Computed values

We ran rev-vdW-DF2 on the reaction Rh(cod)(Cp)* → Rh(cyclo[CH2CH2CHCHCH2CHCHCH])(Cp)* + H* on Rh(111) precovered with 1.3 (Cp) per nm² (1.57 nm² cell, cod: 1,5-cyclooctadiene) and found that its C-H bond length in the transition state (breaking bond) is 1.54 Å, its TS imaginary mode frequency with a frozen slab (absolute value) is 856 cm^-1, its q_Bader(ads) at the TS is 0.02 e and its E_ZPE(TS) − E_ZPE(IS) is -0.13 eV.